wurtzite GaN [P63mc], Re on Ga's site, charge +1, spin 1/2, about Cs symmetry, nucleus: Ga with 4 N at 1.94 to 1.98 Å, 3.28 Å from the atom with the most spin, mean of 2 alike by HSE (remark: the isotropic part lacks core polarization) -> isotropic hf interaction constant a of ⁶⁹Ga 39.3 MHz, dipolar hyperfine coupling T(⁶⁹Ga) (A∥ = A_iso + 2T) 3.41 MHz
beta-Ga2O3, Ti replacing Ga next to Li replacing Ga, charge +2, spin 3/2, on the Ga site with 4 O at a mean 1.84 Å and the Ga site with 6 O at a mean 2.00 Å, about Cs symmetry, nucleus: Ga with 6 O at 1.93 to 2.06 Å, 4.4 Å from the atom with the most spin, mean of 2 alike by r2SCAN on HSE06 geometries (remark: the ground state is unsure; the isotropic part lacks core polarization; in a test radical the isotropic part was over 25% off the all-electron value) -> isotropic hf interaction constant a of ⁶⁹Ga -19.7 MHz, dipolar hyperfine coupling T(⁶⁹Ga) (A∥ = A_iso + 2T) -0.22 MHz